First-principles data

## reaction Si3H8* → SiH3SiH2* + SiH3* on Co/Si-terminated CoSi(100) precovered with 1.9 (EtCp) per nm², supercell area of 1.56 nm²
harmonic transition-state theory on rev-vdW-DF2 results
remark: this method missed its lab check on clean surfaces' barriers
lg(k_rev/s⁻¹) at 300 °C, site-normalised, unit coverages: 0.0
log10 of the probability of reaction per impinging gas molecule at 300 °C, provided the layer does not block it: 0.0